Calculated properties

crystal, space group, functional, result
rhombohedral Ac₂SeF₄, "R3̄m, no. 166", r2SCAN shifted to the HSE06 gap, onset of direct absorption at 1 per μm 4.76 eV; theoretical onset above band gap 0.02 eV; onset of direct absorption at 10 per μm 5.33 eV; direct absorption at 589 nm 0.00 per μm; efficiency of an ideal solar cell 0.5 μm thick by direct absorption 0.0 %
hexagonal VTa₄S₈, "P6₃/mmc, no. 194", r²SCAN, "sizes of spin moments (with spin-orbit coupling, V) 1.83 μB"
FePt5Cu2, I4/mmm, r²SCAN, states at the Fermi level 0.50 per eV per atom
monoclinic C₈H₂Br₄S₂, "C2/c, no. 15", r2SCAN+rVV10, electron density of states mass 4.8 m_e; effective density of conduction states at 300 K 2.6e+20 per cm³; distance to the next conduction band 0.15 eV; hole mass 7.7 m_e; hole density of states mass 8.6 m_e; effective density of valence states at 300 K 6.3e+20 per cm³
orthorhombic SnRh₅Ti₂, "Pbam, no. 55", r²SCAN, interband ε2 (0.5 eV) 31; interband ε2 (0.75 eV) 27; interband ε2 (1 eV) 35; interband ε2 (1.25 eV) 32; interband ε2 (1.5 eV) 32; interband ε2 (2 eV) 39
monoclinic Ti₆N₅, "C2/m, no. 12", r²SCAN, resistivity times mean free path along worst axis 17.3 ×10⁻¹⁶ Ω m²
monoclinic MnAlO₅P, "P2₁/c, no. 14", r2SCAN+U, net moment 0.00 μB/atom
monoclinic C₁₀H₁₀N₂O₂S, "Cc, no. 9", r2SCAN+rVV10, shear modulus 3.3 GPa; Young's modulus 9.0 GPa; Poisson ratio 0.37; density 1.48 g/cm³; hydrostatic bulk modulus 10.9 GPa; universal anisotropy index 5.6
TiP3TeO12, R3c, r²SCAN, volume 14.0 Å³/atom
Pd2Pt3Ga8, Cmmm, r²SCAN, states at the Fermi level 0.36 per eV per atom
orthorhombic NpBa₂O₃N, "Immm, no. 71", r²SCAN, electron mass (along b) 3.4 m_e; electron mass (along a) 5.1 m_e
rhombohedral Na₂KSbCl₆, "R3, no. 146", r2SCAN+rVV10, nearest neighbours (Sb–Cl) 2.61 Å; nearest neighbours (Na–Cl) 2.71 Å; nearest neighbours (K–Cl) 3.04 Å
orthorhombic Ag₅Sb, "Amm2, no. 38", r²SCAN, resistivity times mean free path along worst axis 14.9 ×10⁻¹⁶ Ω m²
monoclinic Al₄Au₂Sr₃, "C2/m, no. 12", r²SCAN, states at the Fermi level per eV per atom of its element (Sr 4d) 0.42; states at the Fermi level per eV per atom of its element (Au 5d) 0.075; states at the Fermi level per eV per atom of its element (Al 3p) 0.62
hexagonal NbTiCP, "P6₃mc, no. 186", r²SCAN, interband ε2 (3 eV) 15; interband ε2 (5 eV) 10
rhombohedral SnZrCd₂O₆, "R3, no. 146", r2SCAN shifted to the HSE06 gap, refractive index at long wavelengths 2.04; electronic permittivity 4.16; refractive index at 589 nm 2.09; birefringence at long wavelengths 0.045; birefringence at 589 nm 0.049; Abbe number 31